First-principles data

r2SCAN+rVV10 run on ZnO (wurtzite), single-domain (0001) epitaxial film, 0% in-plane biaxial strain (remark: not checked against measurements) finished: elastic stiffness constant C11 = 211 GPa, elastic stiffness constant C12 = 134 GPa, elastic stiffness constant C13 = 119 GPa, elastic stiffness constant C33 = 223 GPa, elastic stiffness constant C44 = 36 GPa
DFT-r2SCAN run on low-density a-InGaZnO4 (ρ = 5.24 g/cm³), In atom (neighbours O at 2.06, 2.07, 2.11 and 2.30 Å; H at 1.79 Å; nearest metal Ga at 3.04 Å; 1.79 Å from the defect) at an O vacancy holding two H (charge +2; as one H on metal and a hydroxyl; the missing O was bonded to 2 In and 2 Zn; nearest metals In at 2.0 Å, In at 2.2 Å, Zn at 2.2 Å, Zn at 2.3 Å and Ga at 3.4 Å) (remark: such values missed their lab check, which had only other elements; a learned potential made the glass) finished: indium-115 quadrupolar coupling C_Q = -150 MHz, η (EFG) = 0.47
DFT-PBEsol run on TiO2 (rutile phase, 8-f.u. supercell, 1 Ti replaced with Hf), P-1 phase under (101) epitaxial strain to match RuO2 (remark: not checked against measurements; for one orientation of the dopants) finished: frequency of the lowest optical mode at Γ in the 24-atom cell without LO-TO splitting = 41 cm^-1, highest Γ-point optical phonon frequency (24-atom cell, without LO-TO splitting) = 841 cm^-1
B2GP-PLYP-D3(BJ)//ωB97X-D3(BJ) run on dissociative electron capture by gaseous Ru(CO)3(PF3) to form the Ru(CO)3⁻ anion and neutral PF3 (remark: not checked against measurements) finished: thermodynamic energy threshold E_thr at 0 K = -0.17 eV